First-principles data

Formula & System & Method & Remark & Result \\
\hline
the reaction HBr* → Br* + H* on Si-terminated HfSi(210) (axes b < c < a) & - & rev-vdW-DF2 & not checked against measurements & surface reaction energy ΔE, each adsorbate in its own cell -1.46 eV \\
amorphous Ta3N5 & reaction Ta-N + HBr → Ta-Br + H-N of one molecule with one Ta-N bond, mean over 3 typical bonds & r2SCAN on r2SCAN+rVV10 geometries & the same calculation in r2SCAN+rVV10 missed its lab check on reaction energies; a learned potential made the glass; the search is unsure in glasses with a metal; many such bonds gave no path; at some sites the attacked bond doesn't fully break; the energy may include a settling of the glass; at some sites the energy may include a settling of the glass & reaction energy relative to the gas-phase molecule and the pristine glass (negative = exothermic) 2.71 eV \\
dissociation of adsorbed CH$_3$OH into adsorbed CH$_3$ and adsorbed OH on Ru(10-15) bearing 1.8 acetylacetonate ligands per nm² & 1.69 nm² cell, acac: acetylacetonate & rev-vdW-DF2 & not checked against measurements & surface reaction energy ΔE, each adsorbate in its own cell -1.02 eV \\
amorphous Si$_2$N$_2$O network & reaction Si-N + H2S → Si-SH + H-N of one molecule with one Si-N bond, at one 1.69 Å bond picked as typical, with the attacked Si bonded to 3 N and 1 O, and the leaving N to 3 Si at angles of 121° and 139° to the bond & r2SCAN+rVV10 & this method missed its lab check on reaction energies; a learned potential made the glass; other bonds change too; the attacked bond doesn't fully break & reaction energy relative to the gas-phase molecule and the pristine glass (negative = exothermic) 1.94 eV \\
the reaction Al(acac)Cl* → Al(acac)* + Cl* on Al-terminated NiAl(100) & acac: acetylacetonate & optB88-vdW//rev-vdW-DF2 & this method puts whole depositions too far uphill & surface reaction energy ΔE, each adsorbate in its own cell 0.57 eV \\
Ge(110), with one H on each top Ge atom & etch step (*Ge)(*GeH)2GeCl + Cl2(g) → (*Ge)(*GeH)GeCl2 + *GeHCl (Cl2 breaking the Ge-Ge chain bond), 1.36 nm² cell & rev-vdW-DF2//r2SCAN+rVV10 & not checked against measurements; a ligand bridges two atoms, which the equation doesn't show; other bonds change too & reaction energy from separated reactants to product -1.07 eV \\
reaction Hf(CH3O)(MeCp)2(CH3)(NH2)* → Hf(CH3O)(MeCp)2(CH3)(NH)* + H* on Hf/N-terminated HfN(100) & - & RPBE//rev-vdW-DF2 & this method puts whole depositions too far uphill & surface reaction energy ΔE, each adsorbate in its own cell -0.44 eV \\
reaction AlCl* + H* → Al* + HCl* on Al-terminated D023-ZrAl3(110) & - & rev-vdW-DF2 & this method puts whole depositions too far uphill & surface reaction energy ΔE, each adsorbate in its own cell 1.50 eV \\